Formula  Space group  System  Functional  Remark  Result
Cu2ClBr  P3m1  -  GFN1-xTB (tight binding)  -  directional harmonic mean hole mass ⟨1/m_h*⟩⁻¹ 2.578 mₑ; shear modulus (VRH average) 12.04 GPa; Young's modulus (Voigt–Reuss–Hill average) 33.65 GPa; C11 71.11 GPa; C12 46.98 GPa
RuFe3C4  R3  -  GGA-PBE  doubtful: the gap is so narrow that the bands may be inverted  directional harmonic mean hole mass ⟨1/m_h*⟩⁻¹ 1.549 mₑ
příbramite (copper antimony diselenide)  Pnma, orthorhombic  -1.5% biaxial strain in the (001) plane  GGA-PBEsol  -  directional harmonic mean hole mass ⟨1/m_h*⟩⁻¹ 1.049 mₑ
trigonal CdPb2Te3 (cadmium lead telluride)  P-3m1, trigonal  -  rSCAN  -  directional harmonic mean hole mass ⟨1/m_h*⟩⁻¹ 0.445 mₑ
monoclinic InGa2AlO6 (indium gallium aluminum oxide)  Cm, monoclinic  at 12 GPa  r²SCAN  doubtful  directional harmonic mean hole mass ⟨1/m_h*⟩⁻¹ 2.774 mₑ
tetragonal Pb2TiSnO6 (lead titanium tin oxide)  P4/mmm, tetragonal  -  r²SCAN  -  directional harmonic mean hole mass ⟨1/m_h*⟩⁻¹ 0.515 mₑ
tetragonal PTO  -  -2% biaxial strain in the (110) plane  GGA-PBEsol  -  directional harmonic mean hole mass ⟨1/m_h*⟩⁻¹ 0.451 mₑ; strain energy 6.494 meV atom⁻¹; direction-averaged in-plane stress σ_ip (positive for tension) -4.134 GPa
rhombohedral CdHgS2 (cadmium mercury sulfide)  R3m, rhombohedral  -  r²SCAN  -  directional harmonic mean hole mass ⟨1/m_h*⟩⁻¹ 0.178 mₑ
hexagonal K6ZnS4 (potassium zinc sulfide)  P63mc, hexagonal  -1.5% uniaxial strain along [11-20]  GGA-PBEsol  doubtful  directional harmonic mean hole mass ⟨1/m_h*⟩⁻¹ 1.436 mₑ
rhombohedral C5Si4Sn  R3m, rhombohedral  -1% biaxial strain in the (10-10) plane  DFT-LDA  doubtful: the gap is so narrow that the bands may be inverted  directional harmonic mean hole mass ⟨1/m_h*⟩⁻¹ 0.604 mₑ
ZnSiN2  R-3m  -  r²SCAN  -  directional harmonic mean hole mass ⟨1/m_h*⟩⁻¹ 0.669 mₑ
rhombohedral CSi13  R3, rhombohedral  -  r²SCAN  -  directional harmonic mean hole mass ⟨1/m_h*⟩⁻¹ 0.292 mₑ; shear modulus (VRH average) 76.99 GPa; Young's modulus (Voigt–Reuss–Hill average) 186.1 GPa; C11 217.3 GPa; C12 54.75 GPa
CuInW2O8  C2/c  +2.25% shear strain between [001] and [010]  GGA-PBEsol  -  directional harmonic mean hole mass ⟨1/m_h*⟩⁻¹ 1.586 mₑ; strain energy 1.205 meV atom⁻¹; σ_shear 1.477 GPa
monoclinic Ba2LaNbO6 (barium lanthanum niobium oxide)  C2/m, monoclinic  -3.6% biaxial strain in the (001) plane  r²SCAN  -  directional harmonic mean hole mass ⟨1/m_h*⟩⁻¹ 2.143 mₑ; strain energy 24.03 meV atom⁻¹; direction-averaged in-plane stress σ_ip (positive for tension) -6.811 GPa
tetragonal Al3AsP2  I-4m2, tetragonal  -  GGA-PBEsol  -  directional harmonic mean hole mass ⟨1/m_h*⟩⁻¹ 0.305 mₑ; shear modulus (VRH average) 43.58 GPa; Young's modulus (Voigt–Reuss–Hill average) 111.0 GPa; C11 149.0 GPa; C12 34.80 GPa
Ba3Ti2SnO9  Amm2  -  GGA-PBE  doubtful  directional harmonic mean hole mass ⟨1/m_h*⟩⁻¹ 1.334 mₑ